With DFT (r2SCAN), we obtain for BeHgS$_2$ [No. 122] a Hg root mean square displacement (1D RMSD) at 0 K of 0.042 Å, a Be root mean square displacement (1D RMSD) at 0 K of 0.069 Å and a S root mean square displacement (1D RMSD) at 0 K of 0.049 Å.
With DFT (r2SCAN), we obtain for BeCrDy$_3$S$_7$ [No. 173] a Dy root mean square displacement (1D RMSD) at 0 K of 0.035 Å, a Be root mean square displacement (1D RMSD) at 0 K of 0.068 Å, a Cr root mean square displacement (1D RMSD) at 0 K of 0.041 Å and a S root mean square displacement (1D RMSD) at 0 K of 0.050 Å.
Calculations on AlLa$_2$O$_6$Sc [No. 14] with DFT (r2SCAN) yield a La root mean square displacement (1D RMSD) at 0 K of 0.033 Å, a Sc root mean square displacement (1D RMSD) at 0 K of 0.037 Å, an Al root mean square displacement (1D RMSD) at 0 K of 0.042 Å and an O root mean square displacement (1D RMSD) at 0 K of 0.057 Å.
Calculations on Co$_3$W [No. 59] with DFT (r2SCAN) yield a W root mean square displacement (1D RMSD) at 0 K of 0.028 Å and a Co root mean square displacement (1D RMSD) at 0 K of 0.037 Å.
With r2SCAN+U, we obtain for zinc-blende CoO [No. 216] a Co root mean square displacement (1D RMSD) at 0 K of 0.044 Å and an O root mean square displacement (1D RMSD) at 0 K of 0.055 Å.
With DFT (r2SCAN), we obtain for cubic NiP$_2$ a Ni root mean square displacement (1D RMSD) at 0 K of 0.035 Å and a P root mean square displacement (1D RMSD) at 0 K of 0.043 Å.
Calculations on Cu$_2$O$_3$ [No. 167] with DFT (r2SCAN) yield a Cu root mean square displacement (1D RMSD) at 0 K of 0.035 Å and an O root mean square displacement (1D RMSD) at 0 K of 0.052 Å.
With DFT (r2SCAN), we obtain for Na$_2$O$_3$Te [No. 14] a Na root mean square displacement (1D RMSD) at 0 K of 0.067 Å, a Te root mean square displacement (1D RMSD) at 0 K of 0.036 Å and an O root mean square displacement (1D RMSD) at 0 K of 0.064 Å.